GGA-PBEsol predicts that Li2AuSn (F-43m) has an average DOS within approximately ±0.2 eV of the Fermi level of 0.249 states/eV per atom, a mean Fermi velocity ⟨vF⟩ of 10.62 10⁵ m/s, a Drude ħω_p (rms average over x, y and z) of 6.749 eV and a ⟨ρλ⟩ (orientational average) of 11.85 10⁻¹⁶ Ω m².
DFT-LDA gives monoclinic Pd3Cd3Sb2 (Pm) (+3% isotropic strain within the (010) plane) a DOS at EF of 0.419 states/eV per atom, an E_strained − E_unstrained of 9.879 meV atom⁻¹ and an avg. in-plane stress (+ = tension) of 2.497 GPa.
GGA-PBE predicts that hexagonal trisodium antimonide (P63/mmc) (-0.8% isotropic strain within the (0001) plane) has a frequency of the lowest Γ-point optical mode (negative values denote imaginary frequencies) of 52.04 cm⁻¹.
PBEsol+D3(BJ) predicts that tetragonal MgSnO2 (P4mm) (remark: doubtful: it includes the strain energy of another functional's geometry) has a heat of formation of -1.8 eV per atom.